| compound | space group | case | functional | remark | result | experiment |
|---|---|---|---|---|---|---|
| Ti2SnPtTe8 | #10 | - | rev-vdW-DF2 | - | heat of formation -0.4 eV per atom | - |
| PbCa3O4 | #221 | - | hybrid DFT (HSE06) | - | Hill-averaged Poisson ratio 0.243; polycrystalline longitudinal sound velocity 5.910 km s⁻¹; transverse wave speed c_T in a polycrystalline solid 3.445 km s⁻¹; Debye temperature from elastic constants 461.0 K | - |
| Cr4TiC5 | #166 | - | DFT (r2SCAN) | - | mean atomic volume 9 Å^3/atom | - |
| WPt7 | I4/mmm | - | OFR2 | - | electronic density of states near the Fermi level (within about 0.2 eV) 1.043 states/eV per atom | - |
| V2CrTi | #123 | - | PET-OMat-S (machine-learned potential) | - | lowest zone-centre optic mode frequency (negative when imaginary) 143.7 cm^-1 | - |
| WTa2Al8 | #12 | uniaxial strain ε = -2% along [001] | DFT (r2SCAN) | - | theoretical band-gap energy 0.0 eV | - |
| BaMgAu2As2 | P-3m1 | - | DFT (r2SCAN) | - | mean atomic volume 23 Å^3/atom | - |
| Pb2MgZnS4 | #6 | lattice fixed to that of Pb2MgZnSe4 | DFT (LDA) | doubtful: a control may not isolate what it is meant to, or may not be quite as described | direction-averaged hole mass m_h (harmonic mean) 1.256 m_e | - |
| Au8In3Sn | #160 | - | DFT (r2SCAN) | - | density 13.65 g cm⁻³; ⟨d_NN⟩ 2.862 Å; unit-cell edge length a 5.599 Å; unit cell dimension c 27.41 Å; ⟨d⟩ from the Au site to its 6 NNs 2.799 Å | - |
| Ca2V2Ni11Pd | #139 | - | DFT (PBEsol) | - | mean atomic volume 12 Å^3/atom | - |
| In2AgAu3Sn3 | #156 | - | PET-OMat-S (machine-learned potential) | - | mean atomic volume 24 Å^3/atom | - |
| Rb4SiO4 (rubidium orthosilicate) | #2 | uniaxial strain ε = -2% along [100] | DFT (r2SCAN) | - | first-shell Rb bond distance (max.) 3.055 Å; mean transverse normal strain 0.584 % | - |
| CO2 (carbon dioxide) | #167 | pressure: 1 GPa | HSE06+D3 | - | unit-cell edge length a 9.739 Å; unit cell dimension c 12.02 Å; density 1.776 g cm⁻³; ⟨d_NN⟩ 1.161 Å | CO2 (cubic, Pa-3) at ambient pressure: density 1.56 g/cm³ (194 K) |
| FeCo3Ni2 | #38 | - | hybrid DFT (HSE06) | - | electronic density of states near the Fermi level (within about 0.2 eV) 0.296 states/eV per atom; spin polarisation in the vicinity of the Fermi level -33.32 %; maximum spin magnetic moment on a single atom 3.122 μ_B | - |
| ZrSnS4 | #115 | uniaxial strain ε = -1% along [001] | SCAN0 | - | theoretical band-gap energy 2.7 eV | - |
| Li2MgSnS4 | I-4 | - | PET-MAD-S 1.6 (machine-learned potential) | - | elastic stiffness c44 26.96 GPa; Hill-averaged Poisson ratio 0.307; polycrystalline longitudinal sound velocity 4.844 km s⁻¹; transverse wave speed c_T in a polycrystalline solid 2.557 km s⁻¹; Debye temperature from elastic constants 302.3 K | - |
| Pd5AuAgIn5 | Cm | +0.5% biaxial strain in the (100) plane | DFT (r2SCAN) | - | mean atomic volume 21 Å^3/atom | - |
| In8As7Sb | #146 | uniaxial strain ε = +1.5% along [11-20] | DFT (PBEsol) | - | mean atomic volume 26 Å^3/atom | - |
| kyanite (Al2SiO5) | P-1 | - | evGW0@r2SCAN | - | theoretical band-gap energy 9.1 eV | band gap 9.4 eV (kyanite, 300 K, normal-incidence specular reflectance) |
| RbKMg2BiSb | Aem2 | - | DFT (r2SCAN) | doubtful: it includes the strain energy of another functional's geometry | heat of formation -0.7 eV per atom | - |
| wurtzite-stannite copper zinc tin sulfide | - | - | mBJ | - | theoretical band-gap energy 0.6 eV | - |
| SrGaSiH | P3m1 | +1.2% biaxial strain in the (10-10) plane | evGW0@r2SCAN | - | theoretical band-gap energy 1.1 eV | - |
| TaTi2SiC4 | P3m1 | - | DFT (PBEsol) | - | mean atomic volume 13 Å^3/atom | - |
| CsK2Cr3Te6 | C2/m | spins ferromagnetic | mBJ | - | net spin moment 0.8 μ_B/atom | - |